{"compound": "zircon-type ScVO4", "space_group": "I41/amd", "method": "SCAN", "remark": "doubtful: it includes the strain energy of another functional's geometry", "E_f [eV atom⁻¹]": -3.21}
{"compound": "Zr5AlPb2 (101)", "space_group": "I4/mcm", "system": "film thickness 12.3 Å", "method": "HSE06", "theoretical VBM–CBM gap [eV]": 0.00}
{"compound": "ScZr3Pd12", "space_group": "P4/mmm", "method": "PBEsol+DMFT", "maximum PM-phase persistent d-shell moment [μ_B]": 0.014, "max. instantaneous d moment [μ_B]": 0.726}
{"compound": "Ba2LaRuO6", "space_group": "P-1", "system": "As substitutional on O (site 3 of 3), on 1 of 18 sublattice sites", "method": "r2SCAN", "remark": "not the ground state", "substitution energy E_sub [eV]": 5.62}
{"compound": "Sn3GeO8", "space_group": "Cm", "system": "neutral native Ge interstitial, 36-atom supercell, elemental reference states", "method": "rVV10", "remark": "doubtful: it includes the strain energy of another functional's geometry", "ΔE_f [eV]": 0.09}
{"compound": "YZn4Ga2", "space_group": "Cmmm", "method": "r2SCAN-L", "remark": "doubtful: it includes the strain energy of another functional's geometry", "E_f [eV atom⁻¹]": -0.30}
{"compound": "B20 PtAl", "system": "Sn substitutional on Pt, on 1 of 16 sublattice sites", "method": "HSE06", "substitution energy E_sub [eV]": 4.06}
{"compound": "Fe3Co2Ni7 (001)", "space_group": "C2", "system": "film thickness 18.1 Å", "method": "r2SCAN", "remark": "doubtful: it includes the strain energy of another functional's geometry", "γ_surf [J/m^2]": 2.40}
{"compound": "Ni5GaSe2", "system": "2D sheet", "method": "SCAN+rVV10", "work function [eV]": 4.90}
{"compound": "Nb2W2S5Se3", "space_group": "Pm", "method": "TM", "average DOS within approximately ±0.4 eV of the Fermi level [states/eV per atom]": 0.505}
{"compound": "In3Ga2Al2As7", "space_group": "I-4m2", "system": "Si substitutional on Al, on 1 of 4 sublattice sites", "method": "HSE06", "theoretical largest energy gap near the Fermi level [eV]": 0.742, "theoretical energy gap between occupied and unoccupied states [eV]": 0.000}
{"compound": "YPd5Sn", "space_group": "P4/mmm", "system": "neutral Pd-on-Sn antisite defect, 28-atom host supercell", "method": "r2SCAN", "average DOS within approximately ±0.4 eV of the Fermi level [states/eV per atom]": 0.424}